crystal & system & method & remark & quadrupole coupling C_Q of ¹¹⁵In [MHz] \\
\hline
amorphous phase of InGaZnO$_{4}$ (3 K/ps quench) & In atom (bonded to 5 O; to 6 O without the defect; 2.58 Å from the defect) at an O vacancy holding one H (charge +1; as H on metal; the missing O was bonded to 2 In, 1 Ga and 1 Zn; nearest metals Ga at 1.6 Å, Zn at 2.0 Å, In at 2.2 Å, In at 2.6 Å and Zn at 3.3 Å) & LAK on r²SCAN geometries & such values missed their lab check, which had only other elements; a learned potential made the glass & -260 \\